PBEsol ΔSCF on r2SCAN geometries run on 2H-WSe2, vacant Se site neighboring a vacant W site (Va_{Se}–Va_{W}), 2H polytype, at the measured lattice, charge 0, atom: Se with 2 W at 2.49 to 2.50 Å and 1 Se at 3.14 Å, 2.6 Å from the defect (remark: such values missed their lab check, which had only other elements) finished: Se 3d core-level binding energy shift from the defect-free crystal = -0.90 eV
PBEsol ΔSCF on r2SCAN geometries run on diamond cubic Si in Fd-3m, Sb on Si's site next to Se on Si's site, charge +1, atom: Se with 3 Si at 2.40 Å, part of the defect (remark: such values missed their lab check, which had only other elements; one k-point can split like atoms by about 0.3 eV; less sure, as charge may have moved towards the hole) finished: Se 3d BE shift referenced to the selenium-on-silicon defect with charge 0 = 0.06 eV